Calculated properties

[HSE06-D3(BJ)//r2SCAN+rVV10] α-cristobalite SiO2(101) surface with 4.9 single silanols/nm², etch step (*O)SiF3 + H2O(g) → *OH + SiF3(OH)(g) (H2O breaking the last Si-O back bond), 1.63 nm² cell: vacuum-aligned lowest unoccupied level of the product slab, free of gaseous products = -1.38 eV
[HSE06-D3(BJ)//r2SCAN+rVV10] H/Si(111) at a coverage of one H on each first-layer Si, reaction Si-H* + ZrCl4 → Si-ZrCl3* + HCl (ligand exchange on a hydrogen-ended surface), 1.15 nm² cell (remark: its k-points omit Γ, so the gap may be too wide): lowest unoccupied energy level of the product slab with respect to vacuum, without any gaseous by-product = -3.55 eV
[HSE06-D3(BJ)//r2SCAN+rVV10] H/Ge(111) at a coverage of one H on every top-layer Ge atom, etch step (*Ge)3GeH + HF(g) + H2O(g) → (*Ge)3GeF + H2(g) + H2O(g) (HF replacing H, with H2O as the proton's relay), 1.25 nm² cell (remark: its k-points omit Γ, so the gap may be too wide): vacuum-aligned lowest unoccupied level of the product slab, free of gaseous products = -3.36 eV